Formula & Symmetry & System & Method & Result \\
\hline
Al₆NiTa & #5 & - & PBEsol & volume per atom 15 Å3/atom \\
AgAlO2 & Pna21 & (100) surface, 13.4 Å film & LDA & EA 5.1 eV \\
Al₃Co₃NbTa₂Li₃ & #44 & - & PET-OMat-S+D3(BJ) (machine-learned potential) & Hill shear modulus 103.0 GPa; polycrystalline Young's modulus (Hill) 254.2 GPa; maximum zone-centre phonon frequency ω_max of the modelled cell 520.8 cm⁻¹; ΔH_mix relative to LiTaCoAl (F-43m) and LiNbCoAl (F-43m) -0.398 meV/atom; isotropic Poisson ratio (VRH) 0.234; aggregate compressional wave velocity VP 6.091 km s⁻¹ \\
In₂Sc₃YN₆ & #164 & substitutional germanium on the indium site, sublattice concentration 1/8 & r2SCAN & energy of substitution 1.7 eV \\